DFT results

According to r2SCAN+rVV10, LiAs3O8 (P21/c) has a rigidity modulus of 114 GPa and a Young's modulus (Y) of 282 GPa.
According to r²SCAN, Hf₇O₁₆Pd (#9) has a calculated band gap of 1.9 eV.
According to r²SCAN, O₉Rh₂Te₃ (#176) has a mean atomic volume of 15 Å³ per atom.
According to r²SCAN, BaPt₄Y (#216) has a mass per unit volume of 14.02 g/cm3, an energy above the lowest-energy combination of other phases of 131 meV/atom, a cohesive energy Ec of 5.71 eV/atom and an electronic DOS g(EF) of 0.73 per eV per atom.
At the r²SCAN level, Bi₄Mn₂Ni₃ (#84) shows an area-averaged γ of the equilibrium crystal shape (ECS) of 0.38 J m-2, a Wulff area fraction of the main facet family of 76 %, a Wulff shape flatness of 1, an elongation of the equilibrium morphology of 2.77, a sphericity of the Wulff shape of 0.77 and a ΔEf (5 nm particle) of 0.092 eV/atom.
At the r²SCAN level, Al₄MgO₈Zn (#216) shows a rigidity modulus of 108 GPa and a Young's modulus (Y) of 276 GPa.
According to GGA-PBEsol, the (110) surface of SrTa4C4 (I4/m) has a work function Φ of 2.1 eV.
According to r²SCAN, the (80-1) surface of Na2Tl5Ag3Mg2Hg2S14 (C2/m) has a surface formation energy of 0.3 J m-2.
At the r2SCAN+rVV10 level, a neutral Pb vacancy in galena (PbS) (Fm-3m) shows a change in net magnetic moment per vacancy of 0.00 Bohr magnetons.
According to r²SCAN, AlPd₈Si₃ (#221) has a mass per unit volume of 8.63 g/cm3, a cohesive energy Ec of 4.85 eV/atom and an electronic DOS g(EF) of 0.446 per eV per atom.
According to HSE, AsFSrZn (#129) has a calculated smallest direct gap of 1.49 eV and a calculated energy gap including spin-orbit interaction of 1.39 eV.
At the r²SCAN level, a neutral vacant copper site in double perovskite CuLa₂O₆Rh shows a change in net magnetic moment per vacancy of 1 Bohr magnetons.
At the the study of a defect (r2SCAN, against HSE06's band edges) level, an interstitial hydrogen atom in BaLa₂O₄ (#227) shows a defect formation energy E_f (EF at midgap, most favorable chemical potentials) of 0.69 eV.
According to r2SCAN+U, Sc2VO5 (P1) (remark: the magnetic order is undecided) has a largest local moment of 1.47 Bohr magnetons and a volume magnetization μ0M of 0.13 T.
At the DFT-LDA level, Zr2IrAu2Zn (Amm2) shows a bulk modulus B of 178 GPa.
According to r²SCAN, Co₂ScSi₂ (#139) has a mass per unit volume of 5.44 g/cm3, an energy above the lowest-energy combination of other phases of -58 meV/atom, a cohesive energy Ec of 5.27 eV/atom and an electronic DOS g(EF) of 0.42 per eV per atom.
According to HSE, aluminium arsenide (#136) has a calculated smallest direct gap of 2.26 eV and a calculated energy gap including spin-orbit interaction of 1.99 eV. As measured, AlAs (zincblende, F-43m) has a smallest direct gap of 3.03 eV (300 K, excitonic gap, photoluminescence) and a band gap of 2.15 eV (298 K).
According to r²SCAN, the (10-10) surface of Rh6RuTe8 (P-3m1) (remark: on the second side of (10−10), next to Ru) has a dissociation barrier of adsorbed H₂ (r2SCAN) of 0.43 eV, a H₂ dissociation TS energy (r2SCAN) of -0.11 eV and a H₂ dissociated-state energy with the fragments next to each other (r2SCAN meta-GGA) of -0.27 eV.
According to HSE, LiSbS2 (C2/m) has a calculated smallest direct gap of 2.32 eV.
At the band alignment (HSE06, as a correction to r2SCAN+rVV10) level, the As₈Ga₇In(110) surface (#216) shows an energy difference EC − E(H⁺/H₂) at pH 7 (HSE06, vacuum scale) of -0.09 eV, a band-edge overpotential for oxygen evolution χ(O₂) at pH 7 (HSE06) of 0.00 eV and a HSE06 limiting driving force for water splitting at pH 7 on the most stable surface of -0.09 eV.
According to r2SCAN0, Ba₃₁NO₃₁Tm (#12) has a mass per unit volume of 6.15 g/cm3 and an energy above the lowest-energy combination of other phases of 27 meV/atom.
At the r²SCAN level, CaNb₆O₁₈Y₆ (#148) shows a mean atomic volume of 14 Å³ per atom.
At the HSE level, Al₄Ga₂O₉ (#12) shows a calculated smallest direct gap of 5.65 eV, a calculated energy gap including spin-orbit interaction of 5.55 eV, a mass per unit volume of 4.48 g/cm3 and an energy above the lowest-energy combination of other phases of 9 meV/atom.
At the the study of a defect (r2SCAN, against HSE06's band edges) level, a vacant oxygen site in Cs₂CuO₄Sb (#11) shows an oxygen vacancy formation energy (oxygen-poor limit, EF at midgap) of 0.23 eV.
According to r²SCAN, LiGa4Al12As16 (I-43m) has a rigidity modulus of 35 GPa and a Young's modulus (Y) of 91 GPa.
According to r²SCAN, As₄C₅Nb₂Ta₆ (#10) (NSP calculation) has a mass per unit volume of 11.04 g/cm3, a cohesive energy Ec of 7.04 eV/atom and an electronic DOS g(EF) of 0.32 per eV per atom.
According to r2SCAN+D4, Sb₄Te (#166) has a magnetic moment of 0.0 μB/atom.
According to r²SCAN, KW5ReAsTe7 (Pm) has a mass per unit volume of 7.95 g/cm3, an energy above the lowest-energy combination of other phases of 122 meV/atom, a cohesive energy Ec of 4.61 eV/atom and an electronic DOS g(EF) of 0.34 per eV per atom.
According to r2SCAN+U+rVV10, Fe9Si12B3O40NH8 (P1) has a mean atomic volume of 14 Å³ per atom.
At the r²SCAN level, body-centered cubic vanadium metal shows a rigidity modulus of 30 GPa and a Young's modulus (Y) of 86 GPa. Experimentally, it has a shear modulus of 48 GPa (bcc) and a Young's modulus of 130 GPa (293 K).
According to r2SCAN+U, MgMnO2 (I41/amd) has a rigidity modulus of 94 GPa and a Young's modulus (Y) of 236 GPa.
According to r²SCAN, Nb5Re2Os (I4/mmm) has a magnetic moment of 0.0 μB/atom.